Calculated properties

non-crystalline Ga-Zn oxide of metal composition Ga:Zn = 2:1, O atom (bonded to 2 Ga and 1 Zn; 3.74 Å from the defect) at interstitial H (charge +1; as a hydroxyl; nearest metals Ga at 2.4 Å, Ga at 2.4 Å, Ga at 2.6 Å, Ga at 2.9 Å and Ga at 2.9 Å) / HSE06 on r2SCAN geometries (remark: such values missed their lab check; a learned potential made the glass; includes a lasting rearrangement of the glass) / C_Q (e²qQ/h) of ¹⁷O: 4.40 MHz
amorphous Si2N2O surface bearing 1.7 NH2, 3.4 OH and 3.4 NH nm⁻², Ga atom (bonded to 3 C, and to O of the surface) of intact adsorbed GaMe3, surface coverage 0.85 nm⁻² / r2SCAN+rVV10 (remark: one small patch, and a learned potential made the glass; the surface is metastable, as it has a lower form) / shortest Ga–C bond length: 1.97 angstrom / distance from Ga to its farthest bonded C neighbor: 1.98 angstrom / gallium–oxygen bond distance to the surface: 2.16 angstrom / height z (z = 0 at the top heavy atom of the adsorbate-free surface): 0.9 angstrom
oxidation of the Ge–Si bond in the SiGe cluster model GeH(SiH3)(OH)-SiH3 by H2SO5 in aqueous solution, 3 additional explicit water molecules, 1 M preassociated etchant, single-step oxidation / LC-ωPBE-D3(BJ)/SMD//B3LYP-D4 (remark: this method missed its lab check) / G(reactant complex) − G(separated reactants) at 25 °C: 7.7 kJ mol⁻¹ / free-energy barrier relative to infinitely separated reactants, Ge-O forms, Si-O forms, Ge-Si breaks, O-O breaks, 3 H transfers, 25 °C: 95.8 kJ mol⁻¹ / ΔG(separated reactants → product complex) at 25 °C: -448.4 kJ mol⁻¹
Zr in place of one Rh atom 0.7 Å below the stepped Rh(211) surface / rev-vdW-DF2 (remark: this method missed its lab check on pure metals) / Zr_Rh defect formation energy with chemical potentials from solid Zr and solid Rh: -2.78 eV / energy of the impurity at this site relative to the same kind of site 4.5 Å deep (negative means more stable here): -0.82 eV
near-surface diffusion of F away from the bulk in Si/Ti-terminated TiSi(210), axes b < c < a, the most weakly bound atom of an adsorbed layer of 5.1 F atoms/nm² (5 per cell), with the others left on the surface, from its most stable site 2.15 to 4.3 Å deep to that up to 2.15 Å deep / RPBE on rescaled rev-vdW-DF2 geometries (remark: not checked against measurements) / ZPE-uncorrected overall barrier: 0.82 eV
wolfram (Pm-3n), A15 structure, (001)[010] shear, all other stress components relaxed / PBEsol / shear force per unit deformed area at 1.4% shear strain: 1.44 GPa / shear force per unit deformed area at 3.5% shear strain: 3.64 GPa / shear force per unit deformed area at 7% shear strain: 7.34 GPa / shear force per unit deformed area at 10.5% shear strain: 11.0 GPa / shear force per unit deformed area at 14% shear strain: 14.6 GPa / shear force per unit deformed area at 17.5% shear strain: 17.8 GPa
adsorbate-free Co(0001), C atom (in C5MoO5; bonded to O and Mo; one of 3 alike) of the adsorbed product of the step Mo(CO)6 → Mo(CO)5* + CO*, surface coverage 1.19 nm⁻² / r2SCAN on r2SCAN+rVV10 geometries (remark: the product may have lower forms) / Bader charge on C in the ground state: 0.91 e / Bader atomic charge q(C) in the core-hole final state, hole charge counted: 0.27 e / ground-state spin moment on the carbon atom: 0.01 μ_B / local spin moment of C in the presence of the core hole: 0.17 μ_B / screening electrons gained by the adsorbate with the core hole (Bader count, which overstates charge transfer): 0.95 / highest minus lowest initial-state C 1s core-level shift (CLS) among like atoms: 0.28 eV
W-N bond-breaking reaction in wet etching of an oxidized tungsten nitride surface (modeled as the cluster WO2(OH)-NHWO2OH) by aqueous HF2⁻, microsolvated by 3 extra waters, 1 mol/L etchant, metal binds the entering ligand first / LC-ωPBE-D3(BJ)/SMD//B3LYP-D4 (remark: this method missed its lab check; the change with temperature is unreliable; the metal has fewer neighbors than in many solids, so may react far more easily than its film; the metal may hold too few waters; ωB97M-V's barriers on metals are below measured ones; forms with a further bridge, which can be much lower, were left out) / log10 of the per-bond transition state theory rate in s⁻¹ at 80 °C in 1 M etchant: 7.8
Cl atom loss from gaseous LaCl2(NiPr2) to form LaCl(NiPr2) / B2GP-PLYP-D3(BJ)//ωB97X-D3(BJ) (remark: not checked against measurements) / BDE(0 K): 5.37 eV
hydroxylated bixbyite In2O3(111), with 3.4 bridging OH per nm², reaction O-H* + Sn(tBu)(NMe2)3 → O-Sn(tBu)(NMe2)2* + HNMe2 (first ligand exchange), 1.78 nm² cell / r2SCAN+rVV10 / zero-point correction to E_a from the adsorbed state: -0.07 eV / zero-point vibrational contribution to the energy of the activated complex, relative to the separated reactants: -0.06 eV / change in zero-point energy on adsorption, before reaction: 0.02 eV / zero-point energy correction to the reaction energy from the separated reactants to the separated products: 0.06 eV
nitrogen-modified NiSi(010) (initially bare, 14.2 adsorbed N/nm², Pnma indexing with b as the smallest lattice constant), reaction 1/2 N2(g) → N(surface), 1.13 nm² surface cell / r2SCAN+rVV10 (remark: not checked against measurements; a rebuilt layer, which a real surface needn't reach; the starting surface has a lower form) / mean reaction energy between zero coverage and this coverage: -1.03 eV / interval-averaged reaction energy (coverage from 10.6/nm² to the current coverage): -1.17 eV
sixth transition state in the aqueous cleavage of the Si-N bond of Si(NHSiH3)F2-NHSiH3 (a cluster model of silicon nitride) by two HF, 3 further explicit waters, etchant at 1 mol/L, its parts already together, associative path; at this point: Si-N breaks / B3LYP-D4/C-PCM / Si–N distance to the leaving group: 3.190 angstrom / abs(ν_imag): 55 cm-1
MoF6/monolayer WS2, freestanding, adsorbed without dissociation, 0.72/nm² / r2SCAN+rVV10 (remark: the gap nearly closes, so it's sensitive to the cell and method) / shortest nonbonded distance from F of the adsorbed species to S of the substrate surface: 3.23 angstrom / largest-magnitude change in Mo-F bond length on adsorption (signed): 0.009 angstrom
the transition state for diffusion of S into the Ru(10-11) surface, 1.5 S atoms/nm², between its most stable site on the surface and that 2.15 to 4.3 Å deep / rev-vdW-DF2 (remark: the saddle leads to a state with a displaced host atom) / maximal displacement magnitude among host atoms: 2.61 angstrom / host-lattice distortion energy E_dist: 4.93 eV
ordered Hf0.5Zr0.5O2 (Pc), tungsten at the hafnium position, polar orthorhombic phase, Hf and Zr in alternate (001) planes, charge -2, spin 1, about C1 symmetry, nucleus: Zr with 7 O at 2.04 to 2.27 Å, 3.42 Å from the atom with the most spin / PBEsol on HSE06 geometries (remark: hardly checked against measurements for such a metal; this charge is never the stable one; the isotropic part is numerically unsure by about 3 MHz; the isotropic part lacks core polarization) / isotropic component of the ⁹¹Zr hyperfine tensor: -8.78 MHz
V_Si near the interface of HfO2/SiO2 on Si(110), 0.6 Å into the Si from interface 4, the lower (110) face of Si against SiO2, at a site bonded to 1 O + 3 Si / HISS (remark: one site in one model; one charge is only metastable; the defect moves or rebonds away from this site; includes a wider rearrangement of the stack; not converged with the cell's size; the same calculation in HSE06 missed its lab check) / E(+1/0) − E_V, with E_V of Si: -0.15 eV / E(0/-2) − E_V, with E_V of Si: 1.86 eV / E(-1/-2) − E_V, with E_V of Si: 1.55 eV
aqueous H2O2 oxidation, with HCl participating, of the Ge–Si bond in a cluster mimicking SiGe (GeH(OH)2-SiH3), microsolvated by 3 additional waters, 1 M etchant with its components preassociated, oxidation via a stepwise route / ωB97M-V/C-PCM//B3LYP-D4 (remark: this method missed its lab check) / ΔG(separated reactants → product complex) at 25 °C: -455.0 kJ mol⁻¹
non-crystalline In-Ga oxide of metal composition In:Ga = 2:1, O atom (neighbours Ga at 1.99 Å (which has 5 O), In at 2.15 Å (5 O), In at 2.19 Å (4 O), In at 2.19 Å (3 O); 2.84 Å from the defect) at an O vacancy holding one H (charge -1; as H on metal; the missing O was bonded to 4 In; nearest metals In at 2.0 Å, In at 2.2 Å, In at 2.4 Å, In at 2.6 Å and Ga at 3.4 Å) / r2SCAN ΔSCF (remark: not checked against measurements; a learned potential made the glass; it may ionize in a larger cell; metals trap two of the electrons, and in HSE06 such forms are almost never as stable as charge +1; includes a lasting rearrangement of the glass; without the cell's charged background, about 0.2 eV higher per unit of positive charge) / O 1s XPS binding energy shift vs. the mean over O atoms in the defect-free film: 0.13 eV
polar orthorhombic (Pca21) Hf0.5Zr0.5O2 with Sr on 3.12% of the cation sites and compensating vacancies on 1.56% of the O sites, (001) film at -2% biaxial strain, one quasi-random Zr16Hf15SrO63 cell, lowest unconstrained path found for polarization reversal in 32 formula units / HSE06 on r2SCAN+rVV10 geometries (remark: not checked against measurements) / switching barrier E_b: 31.3 meV per formula unit
product complex (PC) for the ligand exchange WH(CH3)5(g) + AlH3(g) → WH2(CH3)4(g) + AlH2(CH3)(g), spin multiplicity 1 / PBE0-D3(BJ)//ωB97X-D3(BJ) (remark: not checked against measurements) / ΔH_298 with respect to the isolated reactants: -215.5 kJ mol⁻¹
vitreous La2Si2O7, one H2O molecule, single-cell bottleneck, center-to-nearest-atom distance 1.57 Å in the pristine glass, closest approach 1.39 Å between H and O, evaluated at the transition state / r2SCAN+rVV10 (remark: a learned potential made the glass; bonds of the glass change; for the intact gas, which may also react with the glass; what the saddle joins is unconfirmed; the barrier is only a lower bound for its path; a lower path may be missing) / 7th highest harmonic frequency of the guest (host atoms fixed): 400 cm-1 / 8th highest harmonic frequency of the guest (host atoms fixed): 360 cm-1
reaction AlBr* + H* → Al* + HBr* on Al-terminated D023-ZrAl3(110) / harmonic transition-state theory on RPBE//rev-vdW-DF2 (remark: the path's real top is probably higher; only an estimate, as no saddle converged) / log₁₀(k_1/s⁻¹), forward step, per site with θ = 1 for each adsorbed reactant, T = 200 °C: -3.7 / log₁₀(k_1/s⁻¹), forward step, per site with θ = 1 for each adsorbed reactant, T = 300 °C: -0.5 / log₁₀(k_1/s⁻¹), forward step, per site with θ = 1 for each adsorbed reactant, T = 400 °C: 1.7 / log10 of the backward rate constant in site⁻¹ s⁻¹ at 300 °C and unit coverages: 11.7
an extra Ir atom in amorphous Si4O5N2, mean over cells' lowest sites / r2SCAN+rVV10 on r2SCAN geometries (remark: not checked against measurements; a learned potential made the glass) / (2+/+) charge transition level above the VBM: 0.01 eV / (+/0) charge transition level above the VBM: 1.13 eV / (0/-) charge transition level above the VBM: 2.73 eV
dimerized Si(100) slab (2×1 reconstruction, one terminal H per dimer atom), band of the skeletal bend at C bonded to three C and Hf (mixed with the motion of the slab's own bonds; the lower in wavenumber of 2 such; 2 modes per cell) at the reacting site after the step Si-H* + Hf(MeCp)2Me(OMe) → Si-Hf(MeCp)2(OMe)* + CH4, cell area 1.2 nm² / r2SCAN+rVV10 (remark: the product may have lower forms; less sure, as it couples to atoms that were held) / harmonic vibrational frequency (intensity-weighted average): 336 cm-1 / ω_harm (D in place of H): 290 cm-1
aqueous oxidation of the Si-Si bond of Si(OH)3-SiH2PH2 (a cluster model of phosphorus-doped silicon) by H2O2, 3 additional explicit waters, etchant concentration 1 mol L⁻¹, via a stepwise oxidation mechanism, not the lowest route located / LC-ωPBE-D3(BJ)/SMD//B3LYP-D4 (remark: this method missed its lab check) / activation free energy at 25 °C (largest rise from the reactants or any earlier minimum): 127.2 kJ mol⁻¹
SiH2I2(ads) → SiH2I(ads) + I(ads) over EtCp-precovered (1.9 per nm²) Co/Si-terminated CoSi(100), surface cell area 1.56 nm² / harmonic transition-state theory on rev-vdW-DF2 (remark: this method missed its lab check on clean surfaces' barriers; the barrier may be too low, as DFT didn't follow the whole path) / log10 of the backward rate constant in site⁻¹ s⁻¹ at 300 °C and unit coverages: -0.9 / log10 γ (reaction probability per gas-phase collision with the surface, no blocking by the layer, 300 °C): 0.0
SiH2Cl/RhSi(011) (MnP-type, b < a < c setting, Si-terminated) with 8.8 Cl/nm² preadsorbed, surface cell area 1.58 nm² / rev-vdW-DF2 (remark: the layer rearranges into a higher form than its reference, and a lower one may exist; an adsorbed state may be short-lived) / net atoms-in-molecules (AIM) charge of the adsorbate: 0.20 e / Δφ on adsorption: -0.28 eV / highest harmonic vibrational frequency of the adsorbate: 2245 cm-1
a Si dangling bond (backed by two C and one O) near the interface of SiO2 on 3C-SiC(001), 0.8 Å into the 3C-SiC from interface 1, total charge 0, reaction: Si• + H2O → Si-OH + H / r2SCAN + transition-state theory with a kT/h prefactor (remark: one path at one site in one model; the bonds that change differ from those named; a higher saddle may be missing; more than one step, with one saddle converged; not checked against measurements) / order of magnitude, log10(k/s⁻¹), of the forward rate with zero-point vibrational energy correction at 125 °C: -13.8 / order of magnitude, log10(k/s⁻¹), of the forward rate with zero-point vibrational energy correction at 400 °C: -2.7
corundum (aluminium oxide), pair made of hafnium at the aluminum position and silicon at the aluminum position, charge -1, spin 1/2, about C3 symmetry, nucleus: Hf with 6 O at 1.99 to 2.22 Å, part of the defect, 2.66 Å from the atom with the most spin / PBEsol on HSE06 geometries (remark: this charge is never the stable one; the isotropic part lacks core polarization) / Hf-177 isotropic HFCC: 27.7 MHz / ¹⁷⁷Hf anisotropic hyperfine parameter b (A∥ = a + 2b): 2.31 MHz
ZrO2:Ga (Pca2₁, 6.25% cation-site substitution, 1.56% of O sites vacant for charge balance), epitaxially strained to the (001) plane of the polar phase at +3% biaxial strain, in its own lowest-energy orientation, single Zr30Ga2O63 SQS / r2SCAN+rVV10 (remark: not checked against measurements) / shortest lattice parameter of the pseudocubic cell: 4.961 angstrom / middle pseudocubic lattice parameter: 5.202 angstrom / largest pseudocubic lattice parameter: 5.419 angstrom
gaseous LaCl3(py), name: trichloro(pyridine)lanthanum / binary-encounter-Bethe (BEB) theory on Hartree-Fock orbitals with an ωB97M-V threshold (remark: not checked against measurements) / Maxwell-averaged electron ionisation rate coefficient ⟨σv⟩ at T_e = 2 eV: 6.2e-16 m³/s / Maxwell-averaged electron ionisation rate coefficient ⟨σv⟩ at T_e = 3 eV: 5.4e-15 m³/s / Maxwell-averaged electron ionisation rate coefficient ⟨σv⟩ at T_e = 5 eV: 3.6e-14 m³/s / Maxwell-averaged electron ionisation rate coefficient ⟨σv⟩ at T_e = 10 eV: 1.8e-13 m³/s
zinc-blende gallium monophosphide, niobium at the gallium position / HSE06 (remark: less sure for a partly filled d or f shell) / (+/0) charge transition level above the VBM: 0.52 eV / (+/0) charge transition level below the CBM: 1.74 eV / (0/-) charge transition level above the VBM: 2.10 eV / (0/-) charge transition level below the CBM: 0.16 eV